Calculated properties

r2SCAN+rVV10 predicts that MgHg2CdTe4 (space group I-42m, tetragonal) has a formation energy of -0.5 eV per atom.

r2SCAN+rVV10 gives cubic BaNbO3 a plasma frequency along a of 4.73 eV, a plasma frequency along b of 4.73 eV, a plasma frequency along c of 4.73 eV and a highest plasma frequency of any direction of 4.73 eV.

r2SCAN+rVV10 gives CdGa4As4S (space group R3m, rhombohedral) a formation energy of -0.5 eV per atom.

r2SCAN gives LaMg6Sn2 (113) (space group P4/mmm, tetragonal) a work function of 3.7 eV.

r2SCAN gives Ag3BO3 (space group R32, rhombohedral) a density of 6.79 g/cm³, an energy above competing phases of 58 meV/atom, a cohesive energy of 4.28 eV/atom and a states at Fermi level of 0.14 per eV per atom.

HSEsol predicts that half-Heusler YPtSb has a formation energy of -1.4 eV per atom.

r2SCANh predicts that MgZnSi2P4 (space group I-4) has a volume of 20 Å³ per atom.

r2SCAN gives Hf4RhHg (space group P4/mmm, tetragonal) a bulk modulus of 137 GPa.

anisotropic Eliashberg theory in r2SCAN gives CaPdAlSi2 (space group I-4m2, tetragonal) a superconducting temperature by anisotropic Eliashberg theory in r2SCAN, with any correction for spin-orbit coupling of 0.0 K.

G0W0@r2SCAN predicts that Ti2Ta3B6 (space group Cmmm, orthorhombic) has a lifetime of electrons at 2 eV by G0W0 of 13.1 fs, an inelastic mean free path of electrons at 2 eV by G0W0 of 6.4 nm, an inelastic mean free path of electrons at 5 eV by G0W0 of 1.0 nm, a lifetime of holes at 2 eV by G0W0 of 11.0 fs and an inelastic mean free path of holes at 2 eV by G0W0 of 3.4 nm.

r2SCAN+rVV10 gives La4Bi3Se (space group P2/c) a density of 7.63 g/cm³, an energy above competing phases of 15 meV/atom, a cohesive energy of 4.94 eV/atom and a states at Fermi level of 0.33 per eV per atom.

HSE06 gives K2AuSb (space group Cmcm, orthorhombic) a computed least direct gap of 1.59 eV.

r2SCAN predicts that La2W3O12 (space group C2/c, monoclinic) has a computed band gap of 4.3 eV.

HSE06 gives Tb2Ti2O5S2 (space group I4/mmm) a formation energy of -3.1 eV per atom.

r2SCAN predicts that Sr4BiO7 (space group P2_1, monoclinic) has a density of 5.75 g/cm³, an energy above competing phases of 52 meV/atom and a cohesive energy of 4.78 eV/atom.

r2SCAN, with independent particles predicts that Pd5GeSb (space group P63cm) (gap: HSE06, wavelength: 365, period: 100, width: 30, height: 150) has a film's refractive index n at 365 nm of 1.92 and a film's extinction coefficient k at 365 nm of 2.26.

Eliashberg theory (on r2SCAN's linear response, with PBEsol's spin-orbit correction) gives HfZrC (space group C2/m) a Sommerfeld coefficient γ in r2SCAN, with any correction for spin-orbit coupling of 5.93 mJ/(mol K²), a superconducting temperature by anisotropic Eliashberg theory in r2SCAN, with any correction for spin-orbit coupling of 1.1 K, an electron-phonon coupling λ of 0.45, a superconducting temperature by isotropic Eliashberg theory in r2SCAN, with any correction for spin-orbit coupling of 0.8 K, a London penetration depth without defects in r2SCAN, with any correction for spin-orbit coupling of 62 nm and a coherence length without defects in r2SCAN, with any correction for spin-orbit coupling of 510 nm.

r2SCAN gives CdGaSbS (space group Pmn2_1, orthorhombic) an electronic permittivity by r2SCAN of 9.10.

r2SCAN+rVV10 gives Ga4GeSb2Se (space group I-42m, tetragonal) a lattice thermal conductivity along a at 300 K by the Boltzmann equation in r2SCAN of 10.28 W/(m K), a lattice thermal conductivity along b at 300 K by the Boltzmann equation in r2SCAN of 10.28 W/(m K), a lattice thermal conductivity along c at 300 K by the Boltzmann equation in r2SCAN of 9.36 W/(m K), a free path beyond which half of the heat is carried at 300 K by the Boltzmann equation in r2SCAN of 99.8 nm, a mean lattice thermal conductivity with one isotope of each element at 300 K by the Boltzmann equation in r2SCAN of 10.15 W/(m K) and a share of the heat-carrying phonons' scattering that is by four-phonon collisions at 300 K by the Boltzmann equation in r2SCAN of 11.0 %.

Boltzmann equation in r2SCAN, with In's mass set to 45 predicts that wolframite InTaO4 (space group P2/c, monoclinic) (temperature: 300, mass of: In, mass: 45.0) has a share of the lattice thermal conductivity that is tunnelling between modes at 300 K by the Boltzmann equation in r2SCAN, with one element's mass changed of 3.00 %, a share of the heat-carrying phonons' scattering that is by four-phonon collisions at 300 K by the Boltzmann equation in r2SCAN, with one element's mass changed of 3.0 %, a free path beyond which half of the heat is carried at 300 K by the Boltzmann equation in r2SCAN, with one element's mass changed of 60.9 nm, a lattice thermal conductivity along a at 300 K by the Boltzmann equation in r2SCAN, with one element's mass changed of 12.14 W/(m K), a lattice thermal conductivity along b at 300 K by the Boltzmann equation in r2SCAN, with one element's mass changed of 9.10 W/(m K) and a lattice thermal conductivity along c at 300 K by the Boltzmann equation in r2SCAN, with one element's mass changed of 15.79 W/(m K).

r2SCAN gives Zintl phase NaTl (110) a work function of 3.1 eV.

r2SCAN predicts that orthorhombic MnNiGe has a computed band gap of 0.0 eV.

HSE06 predicts that Cu3TaSe2S2 (space group Cmm2, orthorhombic) has a volume of 23 Å³ per atom.

r2SCAN's bands fitted to HSE06's (with spin-orbit coupling) predicts that MgCdZn2O4 (space group I-42m, tetragonal) has a band gap of the bands used, in HSE06 with spin-orbit coupling of 2.47 eV.